1. CrNiB (space group Pnma): r²SCAN enthalpy of formation -0.30 eV/atom
2. TcSb<sub>2</sub> (space group Pnnm): r²SCAN+rVV10 enthalpy of formation -0.06 eV/atom
3. LuNi<sub>3</sub>Si<sub>2</sub> (space group P6/mmm): GGA-PBE enthalpy of formation -0.71 eV/atom
4. ScZrAs (space group I4/mmm): r²SCAN enthalpy of formation -1.05 eV/atom
5. DyNiGa (space group Pnma): GGA-PBE enthalpy of formation -0.65 eV/atom
6. ScIr<sub>2</sub>Sb (space group I4/mmm): r²SCAN enthalpy of formation -0.62 eV/atom
7. SrAlPbH (space group R-3m): r²SCANh enthalpy of formation -0.44 eV/atom
8. Li<sub>2</sub>OsO<sub>3</sub> (space group C2/m): r²SCAN enthalpy of formation -1.64 eV/atom